Calculated properties

With TPSS, we obtain for orthorhombic PbSn2ZnS4 (space group Pmm2, #25) (remark: doubtful: it includes the strain energy of another functional's geometry) a heat of formation of -0.44 eV per atom.

With vdW-DF2, we obtain for Ba2CaF6 (space group I4/mmm) a heat of formation of -4.40 eV per atom.

With MACE-MPA-0 (machine-learned potential), we obtain for ZnZrO3 (space group Pnma) a heat of formation of -2.61 eV per atom.

With r2SCAN, we obtain for orthorhombic MgAgZn2S4 (space group Ama2, #40) a heat of formation of -0.84 eV per atom.

With LDA, we obtain for tetragonal CuPd5Cd2 (space group I4/mmm, #139) (remark: doubtful: it includes the strain energy of another functional's geometry) a heat of formation of -0.21 eV per atom.

Calculations on orthorhombic ordered Cd0.5Hg0.25Zn0.25Se (space group Ima2, #46) with PBEsol yield a heat of formation of -0.48 eV per atom.

Calculations on CrPt4PdP (space group P4/mmm) with PET-OMat-S (machine-learned potential) yield a heat of formation of -0.32 eV per atom.

With vdW-DF-cx, we obtain for Sr4PBiO (space group I4mm) a heat of formation of -1.74 eV per atom.

With BEEF-vdW, we obtain for tetragonal LaWO4 (space group I4_1/a, #88) (remark: doubtful: it includes the strain energy of another functional's geometry) a heat of formation of -2.69 eV per atom.

With r2SCAN+rVV10, we obtain for trigonal TaSn2S2Se4 (space group P3m1, #156) a heat of formation of -0.62 eV per atom.

With r2SCAN-L, we obtain for tetragonal V2Pb (space group I4/mmm, #139) a heat of formation of 0.28 eV per atom.

With vdW-DF, we obtain for cubic AgRu7 (space group Fm-3m, #225) a heat of formation of 0.36 eV per atom.

Calculations on orthorhombic La4CoPdN4 (space group Cmmm, #65) with SevenNet-0 (machine-learned potential) yield a heat of formation of -1.05 eV per atom.

With RPA@r2SCAN, we obtain for orthorhombic GaSBr (space group Amm2, #38) a heat of formation of -0.81 eV per atom.

With vdW-DF2, we obtain for trigonal NiAu2CuIn2 (space group P3m1, #156) (remark: doubtful: it includes the strain energy of another functional's geometry) a heat of formation of 0.28 eV per atom.

Calculations on TiNi2Pd (space group P4/mmm) with LAK (remark: doubtful: it includes the strain energy of another functional's geometry) yield a heat of formation of -0.33 eV per atom.

With r2SCAN+rVV10, we obtain for monoclinic ordered TiS0.5Se1.5 (space group P2/m, #10) (remark: doubtful: it includes the strain energy of another functional's geometry) a heat of formation of -1.23 eV per atom.

Calculations on rhombohedral Ba3SiN3 (space group R-3, #148) with PBEsol+D3(BJ) (remark: doubtful: it includes the strain energy of another functional's geometry) yield a heat of formation of -1.11 eV per atom.

Calculations on CsMg2Hg2As3 (space group Pmmm) with revTPSS (remark: doubtful: it includes the strain energy of another functional's geometry) yield a heat of formation of -0.39 eV per atom.

With PET-OMat-S (machine-learned potential), we obtain for tetragonal CaLaMn4Ge4 (space group P4/mmm, #123) a heat of formation of -0.42 eV per atom.

Calculations on monoclinic ordered RuNiGe1.5Si0.5 (space group Pm, #6) with TPSS (remark: doubtful: it includes the strain energy of another functional's geometry) yield a heat of formation of -0.35 eV per atom.

Calculations on LiFeHfTiO6 (space group R3) with HSE06 yield a heat of formation of -2.77 eV per atom.

Calculations on trigonal Pb3Zn3S4Te2 (space group P3m1, #156) with WC yield a heat of formation of -0.40 eV per atom.

With r2SCAN+rVV10, we obtain for Cs2MnCl4 (space group I4/mmm) (remark: not the ground state) a heat of formation of -2.12 eV per atom. When Cs2MnCl4 (phase not stated) is measured, the formation enthalpy is -333.8 kcal/mol (298 K, solution calorimetry).

With HSE06, we obtain for rhombohedral V2Mn3CoSi2 (space group R3m, #160) a heat of formation of -0.03 eV per atom.

With r2SCAN, we obtain for monoclinic SrHOCl (space group C2/m, #12) a heat of formation of -2.35 eV per atom.

With MACE-MPA-0 (machine-learned potential), we obtain for CaCo2Sn7 (space group I4/mmm) a heat of formation of -0.18 eV per atom.

With vdW-DF2, we obtain for tetragonal CuIn2S4 (space group I-4, #82) (remark: doubtful: it includes the strain energy of another functional's geometry) a heat of formation of -0.54 eV per atom.

With PBEsol, we obtain for Li2Ga2Se3Te (space group C2) a heat of formation of -0.80 eV per atom.

With PBEsol, we obtain for trigonal SrRh2O6 (space group P-31m, #162) (remark: doubtful) a heat of formation of -1.25 eV per atom.

Calculations on monoclinic Hf2Ti2C3 (space group C2/m, #12) with r2SCAN yield a heat of formation of -1.03 eV per atom.

With r2SCAN, we obtain for orthorhombic Nb2WCo4Ag (space group Pmmm, #47) a heat of formation of 0.28 eV per atom.